ZnO (P63mc) with Al on 2.08% of the Zn sites (8.8×10²⁰ cm⁻³), periodic array of neutral dopants, at the undoped r2SCAN lattice, no spin-orbit coupling by LAK on r2SCAN geometries (remark: the same calculation in HSE06 missed its lab check) → theoretical ΔE_g (undoped host, same electron density, jellium background) -0.006 eV, increase in the optical gap ΔE_g,opt (undoped host, equal electron density in jellium) 1.136 eV, optical effective mass m*_opt of the dopant-free host with as many extra electrons and a uniform neutralizing background 0.438 m0, bare plasma frequency ω_p of the dopant-free host with equally many electrons in jellium 1.67 eV
hexagonal ZnO (P63mc) in which Sb substitutes for 2.08% of the Zn (dopant concentration 8.8×10²⁰ cm⁻³), without spin-orbit coupling, r2SCAN cell size and shape kept as before doping, periodically spaced neutral dopants, local point group 3m by r2SCAN (remark: the same calculation in HSE06 missed its lab check; another form is close in energy, and other methods may prefer it) → theoretical ΔE_g (undoped host, same electron density, jellium background) -0.018 eV, increase in the optical gap ΔE_g,opt (undoped host, equal electron density in jellium) 1.162 eV, optical effective mass m*_opt of the dopant-free host with as many extra electrons and a uniform neutralizing background 0.437 m0, bare plasma frequency ω_p of the dopant-free host with equally many electrons in jellium 1.67 eV
2H-phase MoSe2 (P63/mmc) with 2.08% P-for-Se substitution (dopant concentration 6.7×10²⁰ cm⁻³), bulk layered material, ordered neutral dopants, lattice constants fixed at pristine r2SCAN+rVV10 values, SOC neglected by TASK on r2SCAN+rVV10 geometries (remark: the same calculation in HSE06 missed its lab check) → theoretical band gap change of the undoped host at the same hole concentration in a jellium background 0.006 eV
2H-phase WSe2 (P63/mmc) with 1.56% P-for-Se substitution (dopant concentration 5.0×10²⁰ cm⁻³), bulk layered material, ordered neutral dopants, lattice constants fixed at pristine r2SCAN+rVV10 values, SOC neglected by r2SCAN on r2SCAN+rVV10 geometries (remark: the same calculation in HSE06 missed its lab check) → theoretical band gap change of the undoped host at the same hole concentration in a jellium background 0.007 eV
Ge (Fd-3m) with P on 1.56% of the Ge sites (6.8×10²⁰ cm⁻³), periodic array of neutral dopants, at the undoped r2SCAN lattice, no spin-orbit coupling, conduction band edge taken at L by r2SCAN (remark: the same calculation in HSE06 missed its lab check; the band edge that is followed isn't the host's outermost in this method) → theoretical ΔE_g (undoped host, same electron density, jellium background) -0.007 eV
hexagonal GaN (P63mc) in which Cd substitutes for 2.08% of the Ga (dopant concentration 9.2×10²⁰ cm⁻³), neutral dopants on a regular lattice, r2SCAN cell of the dopant-free crystal, SOC off by r2SCAN (remark: the same calculation in HSE06 missed its lab check) → theoretical band gap change of the undoped host at the same hole concentration in a jellium background 0.022 eV, optical gap widening in a charged cell of the undoped host with as many holes and a uniform negative background 0.250 eV, optical mass of the pristine host at the same hole density with compensating jellium 1.46 m0, unscreened plasma energy of the pristine host with as many holes and a uniform compensating background charge 0.929 eV
3C-SiC (F-43m) with Bi on 3.12% of the Si sites (1.5×10²¹ cm⁻³), periodic array of neutral dopants, at the undoped r2SCAN lattice, no spin-orbit coupling by LAK on r2SCAN geometries (remark: the same calculation in HSE06 missed its lab check) → theoretical ΔE_g (undoped host, same electron density, jellium background) -0.051 eV, optical effective mass m*_opt of the dopant-free host with as many extra electrons and a uniform neutralizing background 0.377 m0, bare plasma frequency ω_p of the dopant-free host with equally many electrons in jellium 2.35 eV
GaAs (F-43m) with Be on 3.7% of the Ga sites (8.1×10²⁰ cm⁻³), periodic array of neutral dopants, at the undoped r2SCAN lattice, no spin-orbit coupling by LAK on r2SCAN geometries (remark: the same calculation in HSE06 missed its lab check) → theoretical band gap change of the undoped host at the same hole concentration in a jellium background 0.000 eV, optical gap widening in a charged cell of the undoped host with as many holes and a uniform negative background 0.453 eV, optical mass of the pristine host at the same hole density with compensating jellium 0.433 m0, unscreened plasma energy of the pristine host with as many holes and a uniform compensating background charge 1.61 eV